Ti7Cu3Al4 [P4mm, tetragonal], under biaxial strain of -3% in the (001) plane, other dimensions fixed / EAM (force field) / energy relative to the unstrained structure: 19.76 meV per atom / ⟨σ_∥⟩ (tension positive): -7.184 GPa
Ti2PtPdSi2 [Pmn21], +2.4% uniaxial strain along [001], other dimensions held / r²SCAN / energy relative to the unstrained structure: 8.617 meV per atom / uniaxial normal stress (compression negative): 7.804 GPa
Pt5NiGe3Si [Amm2], -2% uniaxial strain along [100] / MACE-MPA-0 (machine-learned potential) / energy relative to the unstrained structure: 4.214 meV per atom / uniaxial normal stress (compression negative): -4.330 GPa
Ba2LaNbO6 [C2/m, monoclinic], [001] axis strained uniaxially by +3% / GGA-PBE / energy relative to the unstrained structure: 6.639 meV per atom / uniaxial normal stress (compression negative): 4.409 GPa
NiCuAl3 [P3m1, trigonal], +2.4% [1-100]/[0001] shear strain / EAM (force field) / energy relative to the unstrained structure: 0.525 meV per atom / shear stress: 0.438 GPa
TiMo6 [Fmmm, orthorhombic], under biaxial strain of -2.4% in the (010) plane / GGA-PBEsol (remark: doubtful) / energy relative to the unstrained structure: 24.44 meV per atom
In2GaAl2P5 [Cm], -2% biaxial strain in the (001) plane / MACE-MPA-0 (machine-learned potential) / energy relative to the unstrained structure: 7.439 meV per atom / ⟨σ_∥⟩ (tension positive): -2.599 GPa
Ti3GeO8 [Pm, monoclinic], [010] axis strained uniaxially by -1% / PET-OMAD-S (machine-learned potential) / energy relative to the unstrained structure: 0.617 meV per atom / uniaxial normal stress (compression negative): -1.093 GPa
orthorhombic MgSiN2 [Pna21, orthorhombic], under biaxial strain of +3% in the (010) plane / PET-OMat-S (machine-learned potential) / energy relative to the unstrained structure: 17.78 meV per atom / ⟨σ_∥⟩ (tension positive): 8.699 GPa
ordered PbSe0.5Te0.5 [R-3m, rhombohedral], under biaxial strain of +2% in the (0001) plane, other dimensions fixed / PET-MAD-S 1.6 (machine-learned potential) / energy relative to the unstrained structure: 7.293 meV per atom / ⟨σ_∥⟩ (tension positive): 1.740 GPa
InGaMgO4 [R3m, rhombohedral], +1.2% [1-100]/[0001] shear strain / PET-MAD-S 1.6+D3(BJ) (machine-learned potential) / energy relative to the unstrained structure: 0.356 meV per atom / shear stress: 0.861 GPa
CsCrP2Se7 [C2, monoclinic], [100] axis strained uniaxially by -0.5% / MACE-MPA-0 (machine-learned potential) / energy relative to the unstrained structure: 0.085 meV per atom / uniaxial normal stress (compression negative): -0.172 GPa
ordered W0.5Mo0.5S2, freestanding sheet, +0.75% uniaxial strain along the shortest lattice vector / Stillinger-Weber (force field) / energy relative to the unstrained structure: 0.545 meV per atom / 2D uniaxial stress σ (positive in tension): 0.820 N/m
ordered Mg0.125Zn0.875O [Cm, monoclinic], [100] axis strained uniaxially by +2% / PET-OMat-S+D3(BJ) (machine-learned potential) / energy relative to the unstrained structure: 2.055 meV per atom / uniaxial normal stress (compression negative): 2.665 GPa
TiNiAl2 [I4/mmm, tetragonal], [001] axis strained uniaxially by +4.5% / MACE-MPA-0 (machine-learned potential) / energy relative to the unstrained structure: 7.458 meV per atom / uniaxial normal stress (compression negative): 3.602 GPa
ordered Ge0.1Si0.9 [I-4m2, tetragonal], [100] axis strained uniaxially by +0.8% / SevenNet-l3i5 (machine-learned potential) / energy relative to the unstrained structure: 0.510 meV per atom / uniaxial normal stress (compression negative): 0.988 GPa
Re3Co5 [Pmm2], -2.4% biaxial strain in the (010) plane / PET-OMat-S (machine-learned potential) / energy relative to the unstrained structure: 22.53 meV per atom / ⟨σ_∥⟩ (tension positive): -12.81 GPa
orthorhombic tridymite (SiO2) [C2221, orthorhombic], [100] axis strained uniaxially by +0.75% / WC / energy relative to the unstrained structure: 0.155 meV per atom / uniaxial normal stress (compression negative): 0.463 GPa
ilmenite-type MnNiO3 [R-3, rhombohedral], [1-100] axis strained uniaxially by +4.5% / PET-OMat-S (machine-learned potential) (remark: not the ground state) / energy relative to the unstrained structure: 14.32 meV per atom / uniaxial normal stress (compression negative): 10.37 GPa
WSSe, freestanding sheet, biaxial strain ε_∥ = +0.75% / GGA-PBE / energy relative to the unstrained structure: 1.600 meV per atom / mean in-plane 2D stress (positive = tensile): 1.166 N/m
FePt3Ni2 [P2/m], -0.8% biaxial strain in the (001) plane / EAM (force field) / energy relative to the unstrained structure: 1.460 meV per atom / ⟨σ_∥⟩ (tension positive): -2.304 GPa
YReRu2Si2 [Cmmm], +2% uniaxial strain along [100] / SevenNet-0 (machine-learned potential) / energy relative to the unstrained structure: 2.449 meV per atom / uniaxial normal stress (compression negative): 2.357 GPa
ordered Ge0.625Si0.375 [R3m, rhombohedral], under biaxial strain of +1.5% in the (0001) plane / GFN1-xTB (tight binding) / energy relative to the unstrained structure: 4.796 meV per atom / ⟨σ_∥⟩ (tension positive): 2.138 GPa
Sn2Ge3Te5 [Cm], +2.4% biaxial strain in the (001) plane / PET-MAD-S 1.6 (machine-learned potential) / energy relative to the unstrained structure: 2.298 meV per atom / ⟨σ_∥⟩ (tension positive): 0.325 GPa
B2 LiHg, [110] axis strained uniaxially by +0.75% / PET-OMat-S (machine-learned potential) / energy relative to the unstrained structure: 0.193 meV per atom / uniaxial normal stress (compression negative): 0.441 GPa
Al3GaBi4 [P-43m], -0.5% biaxial strain in the (001) plane / PET-MAD-S 1.6 (machine-learned potential) / energy relative to the unstrained structure: 0.383 meV per atom / ⟨σ_∥⟩ (tension positive): -0.348 GPa
C, freestanding sheet, biaxial strain ε_∥ = +0.5% / CHGNet 0.3.0 (machine-learned potential) / energy relative to the unstrained structure: 0.937 meV per atom / mean in-plane 2D stress (positive = tensile): 1.432 N/m
GeSi2 [I-4m2, tetragonal], under biaxial strain of +1% in the (001) plane / GFN1-xTB (tight binding) / energy relative to the unstrained structure: 1.694 meV per atom / ⟨σ_∥⟩ (tension positive): 1.171 GPa
ordered GaTe0.5Se0.5 [P-3m1, trigonal], under biaxial strain of +3.6% in the (0001) plane, other dimensions fixed / PBE+D3(BJ) / energy relative to the unstrained structure: 19.17 meV per atom / ⟨σ_∥⟩ (tension positive): 3.010 GPa
zinc-blende GaSb [F-43m], -2% biaxial strain in the (001) plane / GGA-PBEsol / energy relative to the unstrained structure: 6.784 meV per atom / ⟨σ_∥⟩ (tension positive): -1.851 GPa
wurtzite AlN, [11-20] axis strained uniaxially by -4.5% / SevenNet-l3i5 (machine-learned potential) / energy relative to the unstrained structure: 22.35 meV per atom / uniaxial normal stress (compression negative): -15.43 GPa
HgGeO3 [R32, rhombohedral], under biaxial strain of -2% in the (0001) plane / WC / energy relative to the unstrained structure: 11.37 meV per atom / ⟨σ_∥⟩ (tension positive): -7.786 GPa